{"compound": "L10 NiCu", "method": "r2SCAN", "scattering efficiency of the strongest Raman-active phonon [×10⁻⁹ per cm per sr]": 0, "Raman efficiency summed over all modes [×10⁻⁹ per cm per sr]": 0}
{"compound": "Fe3AlC", "space_group": "R-3m, No. 166", "method": "r2SCAN", "scattering efficiency of the strongest Raman-active phonon [×10⁻⁹ per cm per sr]": 0, "Raman efficiency summed over all modes [×10⁻⁹ per cm per sr]": 0}
{"compound": "CsCl-type ZrOs", "method": "r2SCAN", "scattering efficiency of the strongest Raman-active phonon [×10⁻⁹ per cm per sr]": 0, "Raman efficiency summed over all modes [×10⁻⁹ per cm per sr]": 0}
{"compound": "B2 YMg", "space_group": "Pm-3m", "method": "r2SCAN", "scattering efficiency of the strongest Raman-active phonon [×10⁻⁹ per cm per sr]": 0, "Raman efficiency summed over all modes [×10⁻⁹ per cm per sr]": 0}
{"compound": "rock-salt RbF", "space_group": "Fm-3m", "method": "r2SCAN", "scattering efficiency of the strongest Raman-active phonon [×10⁻⁹ per cm per sr]": 0, "Raman efficiency summed over all modes [×10⁻⁹ per cm per sr]": 0, "Tr(ε∞)/3": 2.04, "experiment": "electronic permittivity 1.9 (table mostly at 300 K)"}
{"compound": "rock-salt AgBr", "space_group": "Fm-3m", "method": "r2SCAN", "scattering efficiency of the strongest Raman-active phonon [×10⁻⁹ per cm per sr]": 0, "Raman efficiency summed over all modes [×10⁻⁹ per cm per sr]": 0, "Tr(ε∞)/3": 5.23, "experiment": "electronic permittivity 4.62 (298 K)"}
{"compound": "NbRh", "space_group": "P4/mmm, No. 123", "method": "r2SCAN", "scattering efficiency of the strongest Raman-active phonon [×10⁻⁹ per cm per sr]": 0, "Raman efficiency summed over all modes [×10⁻⁹ per cm per sr]": 0}
{"compound": "B2 TiRu", "method": "r2SCAN", "scattering efficiency of the strongest Raman-active phonon [×10⁻⁹ per cm per sr]": 0, "Raman efficiency summed over all modes [×10⁻⁹ per cm per sr]": 0}
{"compound": "NaCl-type LaSb", "method": "r2SCAN+rVV10", "scattering efficiency of the strongest Raman-active phonon [×10⁻⁹ per cm per sr]": 0, "Raman efficiency summed over all modes [×10⁻⁹ per cm per sr]": 0}
{"compound": "L10 TiGa", "method": "r2SCAN", "scattering efficiency of the strongest Raman-active phonon [×10⁻⁹ per cm per sr]": 0, "Raman efficiency summed over all modes [×10⁻⁹ per cm per sr]": 0}
{"compound": "L10 TiRh", "method": "r2SCAN", "scattering efficiency of the strongest Raman-active phonon [×10⁻⁹ per cm per sr]": 0, "Raman efficiency summed over all modes [×10⁻⁹ per cm per sr]": 0}
{"compound": "MnCu3", "space_group": "Pm-3m, No. 221", "method": "r2SCAN", "scattering efficiency of the strongest Raman-active phonon [×10⁻⁹ per cm per sr]": 0, "Raman efficiency summed over all modes [×10⁻⁹ per cm per sr]": 0}
{"compound": "B2 ScRh", "space_group": "Pm-3m, No. 221", "method": "r2SCAN", "scattering efficiency of the strongest Raman-active phonon [×10⁻⁹ per cm per sr]": 0, "Raman efficiency summed over all modes [×10⁻⁹ per cm per sr]": 0}